Computed values

Calculations on Ba2TiTaO6 in Fm-3m (at 1.5 GPa) with PBEsol yield a mean atomic volume of 13.0 Å³ per atom.
With PBEsol, we obtain for SnPbO₂Br₂ in No. 99 a density of states within about 0.2 eV of the Fermi energy of 0.476 states/eV per atom.